DFT results

Crystal  Space group  Case  Theory  Remark  Result
Bi2Ga5PSb2  R3m, No. 160  -  HSE12s  -  calculated energy gap 0.00 eV
O5SW2  P4mm, No. 99  +0.5% biaxial strain in the (110) plane  DFT-HSE06  -  calculated min. direct gap 1.835 eV; energy relative to the unstrained structure 0.523 meV atom⁻¹; average of the two in-plane principal stresses (tension taken as positive) 0.867 GPa
Ag2AlBS4  I-4, No. 82  -  PET-OMat-S (machine-learned potential)  -  lowest q = 0 optical phonon frequency ν_opt (minus sign if imaginary) 33.88 cm⁻¹; direction-averaged lattice contribution to the thermal conductivity at 300 K 1.160 W m⁻¹ K⁻¹; phonon thermal conductivity perpendicular to the c-axis at 300 K 1.168 W m⁻¹ K⁻¹; lattice contribution to the c-axis thermal conductivity at 300 K 1.145 W m⁻¹ K⁻¹; mean phonon thermal conductivity κph at 300 K, excluding phonon-isotope scattering 1.171 W m⁻¹ K⁻¹
BrClH2O2PbSr  Cm, No. 8  -  DFT-HSE06  -  formation energy -1.66 eV per atom
Cu3Te2  P-3m1, No. 164  -  PET-OMAD-S (machine-learned potential)  -  lowest q = 0 optical phonon frequency ν_opt (minus sign if imaginary) 73.43 cm⁻¹
CeFeGe3  I4mm, No. 107  +1% uniaxial strain along [001]  DFT-PBEsol  -  energy relative to the unstrained structure 0.675 meV atom⁻¹; uniaxial tensile stress (negative in compression) 1.396 GPa
IrLiS2  P63/mmc, No. 194  -  vdW-DF-cx  -  volume 16.8 A^3/atom
AgInSe4Zn2  I-42m, No. 121  -  PET-MAD-S 1.6 (machine-learned potential)  -  volume 25.2 A^3/atom
YAgOS  R-3m  on the lattice of YAgOSe  DFT-HSE06  without LO-TO splitting  highest-frequency Γ mode without LO–TO splitting 489 cm⁻¹
MgIn2GeN4  I-42m  -  OFR2  -  conduction-band effective mass 0.11 mₑ
H6NaRuSc  F-43m, No. 216  -  DFT-PBEsol  -  lowest q = 0 optical phonon frequency ν_opt (minus sign if imaginary) 182.5 cm⁻¹; ⟨ε∞⟩ 6.631; long-wavelength index of refraction (isotropic average) 2.575; birefringence Δn (ne − no) 0.000
N4NbTi3  I4/mmm, No. 139  -  DFT-PBEsol  -  density of states N(E) averaged over approximately EF ± 0.2 eV 0.426 states/eV per atom; Hill shear modulus 192.2 GPa; VRH-averaged elastic modulus E 477.9 GPa; elastic tensor component C11 677.3 GPa; elastic tensor component C12 124.5 GPa; elastic tensor component C13 127.7 GPa
AsCaIZn  R-3m, No. 166  -  PET-OMat-S+D3(BJ) (machine-learned potential)  without LO-TO splitting  highest-frequency Γ mode without LO–TO splitting 253 cm⁻¹
ordered Hf0.5Zr0.5RuSb  P-4m2, No. 115  +1.2% uniaxial strain along [110]  MACE-MPA-0 (machine-learned potential)  -  energy relative to the unstrained structure 1.685 meV atom⁻¹; uniaxial tensile stress (negative in compression) 2.147 GPa
C2GaV3  P63/mmc, No. 194  -  SOGGA11  -  volume 11.4 A^3/atom
L12 GeNi3  -  -4.5% biaxial strain in the (111) plane  DFT-r2SCAN  -  volume 10.4 A^3/atom